DFT results

crystal  symmetry  method  computed bandgap energy [eV]
Mg9W12(OH)2S24Br16  P3  HSE06  2.08